compound & space group & method & ΔE_f [eV/atom] \\
\hline
cubic Cr5MgTe8 & F-43m & DFT-PBEsol & -0.20 \\